First-principles data

[r²SCAN+U] FrCr(CO3)2 [R-3]: site moments (Cr) = 2.47 μB
[r2SCAN meta-GGA] YbAgSi [P-62m]: site moments (Yb) = 0.40 μB
[r2SCAN meta-GGA] NiPd14Pt [Amm2]: site moments (Ni) = 1.28 μB, site moments (Pt) = 0.51 μB
[r2SCAN meta-GGA] Ti4MnCu3 [P4/mmm]: site moments (Mn) = -0.27 μB
[r2SCAN meta-GGA] BiScRuO6 [P-31c]: site moments (Bi) = -0.04 μB, site moments (Ru) = 1.31 μB, site moments (O) = 0.06 μB
[r2SCAN meta-GGA] Fe5Rh4Ir [P4/mmm]: site moments (Ir) = 1.02 μB
[r2SCAN meta-GGA] Hf4Co2IrCu [R-3m]: site moments (Co) = 1.54 μB, site moments (Ir) = 0.19 μB, site moments (Cu) = -0.06 μB
[r2SCAN meta-GGA] MgZr3Mn2 [P4/mmm]: site moments (Mn) = 3.77 μB
[r2SCAN meta-GGA] Cs2AgPdF6 [Fm-3m]: site moments (Ag) = -0.11 μB, site moments (Pd) = 0.82 μB
[r2SCAN meta-GGA] Sc4MgCu [P4/mmm]: site moments (Cu) = 0.04 μB
[r2SCAN meta-GGA] iridium tetrafluoride (IrF4) [P2_12_12_1]: site moments (Ir) = 0.45 μB
[r2SCAN meta-GGA] Ba2EuCmO6 [Fm-3m]: site moments (Eu) = 5.82 μB, site moments (Cm) = 5.14 μB, site moments (O) = -0.15 μB